RaBi₂O₆ (P-31m); DFT (PBEsol); mean atomic volume: 18.0 A^3/atom
SnFCl (P4/nmm); r2SCAN meta-GGA; minimum optical phonon frequency ω_min at the Γ point (imaginary modes negative): -95.33 cm-1
AgCu₂ (Immm); DFT (PBEsol); density of states within about 0.2 eV of the Fermi energy: 0.276 states/eV per atom; average electron speed at the Fermi level: 10.59 10⁵ m/s; unscreened plasma energy averaged over polarisation directions: 8.614 eV; (ρλ)_avg over directions: 7.538 10⁻¹⁶ Ω m²
In₂BP₃ (I-4m2), -1.5% equibiaxial strain in (001); M11; computed minimum direct energy gap: 5.516 eV